{"formula": "α-cristobalite SiO2(101) with 4.9 Si-H per nm²", "case": "surface Si atom (bonded to 3 O, and to O of the adsorbate; 0.5 Å below the adsorbate-free surface's top heavy atom) beside reacted atomic O (turned into OH (with H from the slab, on Si)), at a coverage of 0.61/nm²", "xc": "HSE06 ΔSCF on r²SCAN+rVV10 geometries", "remark": "its lab check passed, but had no case like this; other products may be lower", "Si 2p3/2 core ionization energy (relative to the vacuum level of the surface with no adsorbate, calibrated using one experimental peak) [eV]": 108.42, "Si 2p3/2 CLS relative to the substrate component [eV]": 0.06}
{"formula": "gas-phase reaction Al(CH3)ClF → Al(CH3)F + Cl", "xc": "r²SCAN-D4//PBE0-D3(BJ)", "remark": "not checked against measurements", "enthalpy change for the reaction at 298 K [kJ mol⁻¹]": 492.8}
{"formula": "gas-phase dissociative ionization e⁻ + SiF3(NEtMe) → SiF3 + NEtMe⁺ (rearranged) + 2 e⁻", "xc": "ωB97M-V//ωB97X-D3(BJ)", "remark": "not checked against measurements", "thermodynamic threshold (T = 0 K) [eV]": 9.75}
{"formula": "an isolated pair of neutral Be and Ne atoms", "case": "lowest electronic state found, head-on collision, by centre-of-mass energy", "xc": "scalar-relativistic LDA", "remark": "not checked against measurements", "distance of closest approach at 1000 eV [Å]": 0.1993, "distance of closest approach at 3000 eV [Å]": 0.1051}
{"formula": "the aqueous cleavage of the Si-O bond of Si(SiH3)3-OH (a cluster model of silicon) by H3PO4", "case": "3 further explicit waters, etchant at 1 mol/L, direct path with no adduct", "xc": "PBE0-D3(BJ)/SMD//B3LYP-D4", "remark": "this method missed its lab check", "ΔG(separated reactants → reactant complex) at 25 °C [kJ mol⁻¹]": 13.7, "Gibbs energy of the transition state relative to the separated reactants (Si-O forms, Si-O breaks and H transfer, 25 °C) [kJ/mol]": 59.8, "ΔG of the product complex vs. separated reactants (25 °C) [kJ mol⁻¹]": 0.4}
{"formula": "crystalline MoF6", "case": "4 formula units per primitive unit cell of the Pnma molecular crystal", "xc": "PBE0-D4//rev-vdW-DF2", "remark": "the same calculation in rev-vdW-DF2 missed its lab check on differences between like compounds; the volume may be wrong, to judge by measurements", "electronic sublimation energy (no vibrational corrections) [kJ mol⁻¹]": 36.6, "heat of sublimation at 298 K [kJ mol⁻¹]": 31.6, "D4 term of the sublimation energy excluding zero-point and thermal effects [kJ mol⁻¹]": 40.4}
{"formula": "LiCu2Ge", "sg": "Fm-3m, #225", "case": "cell and coordinates from the r²SCAN meta-GGA", "xc": "r²SCAN + SOC + Boltzmann transport with a constant relaxation time", "remark": "the same calculation in r2SCAN missed its lab check on Hall coefficients for a constant mean free path", "normal Hall coefficient at 295 K (low field, negative for n-type conduction) [×10⁻¹⁰ m³/C]": 1.31}
{"formula": "carbon dangling bond with three silicon back bonds near the interface between SiO2 and the polar surfaces of 4H-SiC", "case": "1.0 Å from the SiO2/4H-SiC(000-1) C-face interface (interface 2), on the 4H-SiC side", "xc": "HISS", "remark": "one site in one model; one charge is only metastable; the same calculation in HSE06 failed its lab check", "trap energy E_T − E_V for the +1/0 transition, with E_V of 4H-SiC [eV]": -0.16}
{"formula": "m-Hf0.5Zr0.5O2 (010) slab in vacuum (P21/c, 6 cation layers)", "case": "Hf/Zr alternating plane by plane, after adsorption of 1 H2O per side per 27 Å² cell", "xc": "r²SCAN+rVV10", "remark": "not checked against measurements; sensitive to the arrangement of H", "magnitude of the vacuum-level offset between the two faces [eV]": 0.23, "ionisation potential shift relative to the clean slab (measured from the bulk valence band maximum, averaged over the two faces) [eV]": -1.18}
{"formula": "elementary step CH3CHCH* + * → CH3CHC* + H* on θ-CuAl2(001) with Al termination", "xc": "rev-vdW-DF2", "remark": "not checked against measurements", "energy change of the surface reaction, each species adsorbed on its own [eV]": 0.77}
{"formula": "monoclinic HfO2", "sg": "P21/c", "case": "interstitial Ag, net spin 0 μB at charge +1 and 1 μB at charge 0", "xc": "HSE06 hybrid DFT", "remark": "one charge is never the lowest (negative U); such values missed their lab check", "ΔE_rel at q = +1, initial geometry q = 0 [eV]": 1.08, "S (q = +1, from the q = 0 geometry)": 29, "effective phonon energy at charge +1, +1/0 configuration coordinate [meV]": 31, "effective phonon energy at charge 0, +1/0 configuration coordinate [meV]": 29}
{"formula": "bilayer of H-WSTe (S-W-Te from the bottom) on WSe2 sliding from AbA BaB to AbA CbC stacking", "case": "stacking written from the bottom layer up, anion sites capitalized, lattice mismatch fully accommodated by strain", "xc": "DFT-LDA", "remark": "not checked against measurements", "lattice constant a [Å]": 3.276, "change in the vacuum-to-vacuum electric potential difference, top minus bottom [mV]": -43.2, "half the magnitude of the change in 2D out-of-plane polarization on switching [pC/m]": 0.191, "energy barrier for sliding out of AbA BaB stacking [meV per unit cell]": 27.47, "sliding barrier per area (initial stacking AbA BaB) [meV/Å²]": 2.957, "sliding barrier ΔE from the AbA CbC state [meV per unit cell]": 6.74}